Computed values

## C1 Ge1 Si2 (space group P4̄m2, No. 115)
PET-OMAD-S (machine-learned potential) results
E_mix (ref. Ge₃C and Si₃C, both P4̄m2): -53.26 meV/atom